Calculated properties

| formula | case | theory | remark | distance between the closest pair of boron and carbon atoms [Å] | d(B–S) [Å] |
|---|---|---|---|---|---|
| gaseous BMe3(SMe2)⁻ | doublet, in loosely held pieces, anion of: (dimethyl sulfide)trimethylboron | ωB97X-D3(BJ) | the ion is at best metastable | 1.636 | 1.988 |